First-principles data

formula  symmetry  system  theory  remark  result
ScZnRhO4  No. 74  point defect Pb_Rh, substituted fraction x = 1/4  TM  doubtful  net spin magnetisation per cell 0.207 μB; maximum local spin moment 0.045 μB
Sr2Ni3  No. 71  (100) face, film thickness 8.4 Å  HISS  -  calculated band gap Eg 0.00 eV
MgCu2Zn10  P-1  -  HSE  -  electronic density of states near the Fermi level (within about 0.4 eV) 0.269 states/eV per atom
La3Rh9B2Ge  No. 164  point defect C_B, 16.7% C-doped  GGA-PBEsol  -  electronic density of states near the Fermi level (within about 0.4 eV) 0.536 states/eV per atom